Computed values

Compound  Method  Remark  Thermochemical threshold at 0 K [eV]
gas-phase dissociative ionization e⁻ + ZnMe2(OMe2) → ZnMe2⁺ + Me2O + 2 e⁻  PBE0-D3(BJ)//ωB97X-D3(BJ)  not checked against measurements  9.02